Calculated properties

[r2SCAN+U] nickel indium tin oxide (NiIn₂SnO₆) in #146: electron effective mass m* = 0.24 m_0
[r2SCAN+U] H₂Li₃O₉P₂V in #12: electron effective mass m* = 44.00 m_0
[r2SCAN] As₂K₄O₇ in #15: electron effective mass m* = 0.53 m_0
[r2SCAN+U] magnesium americium vanadium oxide (MgAm₂VO₆) in #12: electron effective mass m* = 4.60 m_0
[r2SCAN+rVV10] C₂₂H₃₀FeO₄ in #2: electron effective mass m* = 19.00 m_0
[r2SCAN+rVV10] Tl3TaSeS3 in R3m: electron effective mass m* = 1.00 m_0
[r2SCAN+rVV10] Cs2TlSbBr6 in P21/c: electron effective mass m* = 0.48 m_0
[r2SCAN+U] ytterbium nickel fluoride (YbNi₂F₈) in #5: electron effective mass m* = 39.00 m_0
[r2SCAN+rVV10] C₆H₂K₂N₂O₄ in #62: electron effective mass m* = 2.10 m_0
[r2SCAN+rVV10] HP₁₅ in #2: electron effective mass m* = 0.80 m_0
[r2SCAN+rVV10] cesium tin bromide (CsSn₂Br₅) in #140: electron effective mass m* = 0.43 m_0
[r2SCAN+rVV10] Ta2SiTe4 in P21/c: electron effective mass m* = 0.42 m_0
[r2SCAN+U] lanthanum cobalt hafnium oxide (La₂CoHfO₆) in #14: electron effective mass m* = 34.00 m_0
[r2SCAN+rVV10] C₃₀H₂₂Co₂N₄O₁₀ in #2: electron effective mass m* = 35.00 m_0
[r2SCAN] KTeOF3 in P21: electron effective mass m* = 2.90 m_0
[r2SCAN+rVV10] C9H6BrClS in P21/c: electron effective mass m* = 14.00 m_0
[r2SCAN+rVV10] Cs2PbPuSe4 in P2/m: electron effective mass m* = 6.80 m_0
[r2SCAN] lithium palladium fluoride (Li₂PdF₅) in #63: electron effective mass m* = 3.20 m_0
[r2SCAN+rVV10] C₁₆H₁₇BrN₂O₄ in #2: electron effective mass m* = 11.00 m_0
[r2SCAN+rVV10] PuBr3 in C2/m: electron effective mass m* = 10.00 m_0
[r2SCAN+rVV10] Cl₂S₂Sn₃ in #12: electron effective mass m* = 0.27 m_0
[r2SCAN+U+rVV10] C₄H₉Li₂MoNO₉ in #12: electron effective mass m* = 30.00 m_0
[r2SCAN+rVV10] C₄H₁₂N₁₀O₈ in #2: electron effective mass m* = 6.90 m_0
[r2SCAN] RbCO2N4 in C2/c: electron effective mass m* = 7.00 m_0
[r2SCAN+rVV10] YAgBi2S5 in Cmc21: electron effective mass m* = 0.33 m_0
[r2SCAN+rVV10] KLi2SbCl6 in R-3: electron effective mass m* = 1.40 m_0
[r2SCAN+rVV10] barium gallium selenide (Ba₃Ga₂Se₆) in #15: electron effective mass m* = 0.78 m_0
[r2SCAN+rVV10] HSO₃F (fluorosulphuric acid) in #19: electron effective mass m* = 0.63 m_0
[r2SCAN] mercury zinc palladium fluoride (HgZnPdF₆) in #163: electron effective mass m* = 0.49 m_0
[r2SCAN] LiTlPaS3 in Cmcm: electron effective mass m* = 6.00 m_0
[r2SCAN+rVV10] C₇H₅ClN₄O in #14: electron effective mass m* = 6.20 m_0
[r2SCAN+rVV10] SrAgCrTe3 in P21/m: electron effective mass m* = 0.88 m_0